1. RuNiSi₄ [#166]: PBE (remark: doubtful: it includes the strain energy of another functional's geometry) enthalpy of formation -0.32 eV/atom
2. NaAgS [#139]: WC (remark: doubtful: it includes the strain energy of another functional's geometry) enthalpy of formation -0.58 eV/atom